## adsorbate-free Ir(111), C atom (bonded to H and 2 C, and to Ir of the surface; C-C 1.44 to 1.48 Å, C-surface Ir 2.21 Å) of intact adsorbed (1,3-cyclohexadiene)(methylcyclopentadienyl)iridium, coverage 0.98 per nm²
r2SCAN+rVV10 results
remark: partly dissociated, with a bond stretched by over 18%
bond length C-H: 1.09 Å
height above the adsorbate-free surface's top heavy atom: 2.1 Å

## cubic Y$_2$O$_3$, point defect Zr$_{\mathrm{Y}}$, charge 0, spin 1/2, on the Y site with 6 O at a mean 2.28 Å, about C3 symmetry, nucleus: O with 4 Y at 2.24 to 2.31 Å, 4.09 Å from the atom with the most spin, mean of 3 alike
HSE06 results
net p spin on the atom (in its PAW sphere): 0.007 electrons

## gaseous Pt(CH3)2CpF
ωB97X-D3(BJ) results
dipole moment: 4.74 D

## amorphous Ga$_2$O$_3$, Ga atom (neighbours O at 1.83, 1.84 and 1.91 Å; H at 1.58 Å; nearest metal Ga at 3.04 Å; 1.58 Å from the defect) at an O vacancy with one H 3.4 Å away (charge 0; as H on metal; the missing O was bonded to 3 Ga; the metals nearest to the vacant site are Ga at 2.2 Å, Ga at 2.4 Å, Ga at 2.6 Å, Ga at 3.1 Å and Ga at 3.3 Å)
r²SCAN results
remark: a learned potential made the glass; this form is never the stable one in HSE06
net s spin on the atom (in its PAW sphere): 0.001 electrons
net p spin on the atom (in its PAW sphere): 0.008 electrons
net d spin on the atom (in its PAW sphere): 0.000 electrons

## pristine p(2×2)-reconstructed Si(100) with buckled dimers, N atom (bonded to 2 C and Si, and to Si of the surface; one of 2 alike) of intact adsorbed SiH2(NEt2)2, coverage 0.42 per nm²
r2SCAN ΔSCF on r2SCAN+rVV10 geometries results
remark: its lab check passed, but had no case like this; partly dissociated, with a bond stretched by over 18%; at best metastable, as a reacted form is lower
core-level N 1s binding energy (from the vacuum level of the adsorbate-free surface, calibrated to one measured line): 403.98 eV

## cubic Al [No. 225], point defect Rh$_{\mathrm{Al}}$
optB86b-vdW on r2SCAN geometries results
remark: not checked against measurements
solution energy (against bulk Rh): -1.95 eV

## a-In–Ga–Zn–O with cation ratio In:Ga:Zn = 2:1:2, Zn atom (bonded to 5 O; to 4 O without the defect; 2.52 Å from the defect) at interstitial H (charge +1; as a hydroxyl; nearest metals Zn at 2.4 Å, Zn at 2.5 Å, Zn at 2.5 Å, In at 2.6 Å and In at 3.0 Å)
HSE06 on r2SCAN geometries results
remark: such values missed their lab check; a learned potential made the glass; includes a lasting rearrangement of the glass
quadrupole coupling C_Q of ⁶⁷Zn: -12.8 MHz

## hexagonal Ti$_3$SiC$_2$ [No. 194], yttrium diffusion by exchange with a vacancy, on Si's site, paired with a vacancy of Si
optB86b-vdW on r2SCAN geometries results
remark: the same calculation in r2SCAN missed its lab check
activation energy of diffusion at a fixed vacancy concentration: 1.02 eV

## a-In–Ga–Zn–O with cation ratio In:Ga:Zn = 5:1:6, O atom (of a hydroxyl; neighbours In at 2.12 Å (which has 5 O), In at 2.14 Å (5 O), In at 2.63 Å (6 O); H at 0.991 Å; 0.99 Å from the defect) at interstitial H (charge +1; as a hydroxyl; nearest metals Ga at 2.6 Å, In at 2.7 Å, In at 2.8 Å, In at 2.9 Å and Zn at 3.3 Å)
r²SCAN results
remark: such values missed their lab check; a learned potential made the glass; the sign means little, as η is near 1
quadrupole coupling C_Q of ¹⁷O: -5.63 MHz
field-gradient asymmetry η: 0.91

## unsupported (010) nanosheet comprising 6 cationic layers of orthorhombic Pca21-HfO$_2$, polar axis c, 2×1 cell, bare, doped with 1 Al for Hf and 1 interstitial H per 53 Å² cell, dopants in the middle layers
r2SCAN+rVV10 results
remark: not checked against measurements; the k-mesh can miss a band edge
ionisation energy (face with the higher vacuum level before doping): 7.65 eV
ionisation energy (face with the lower vacuum level before doping): 8.17 eV
electron affinity (face with the higher vacuum level before doping): 3.97 eV
electron affinity (face with the lower vacuum level before doping): 4.49 eV
calculated band gap (counting any surface states): 3.68 eV

## hexagonal NbN [No. 187], tin diffusion by exchange with a vacancy, on N's site, paired with a vacancy of N
r²SCAN results
remark: this method missed its lab check; an upper bound
activation energy of diffusion at a fixed vacancy concentration: 3.56 eV

## a bilayer of α-In2Se3-type Al2Se3 (fourfold side down) in AbBcA CaAbC stacking, sites lettered from the bottom, anions in capitals
optB86b-vdW results
remark: not checked against measurements; rough, as the gap is nearly or fully closed; sensitive to the choice of valence shells
energy relative to AbBcA BcCaB stacking: 6.28 meV per unit cell
interlayer spacing between the facing atomic planes: 3.290 Å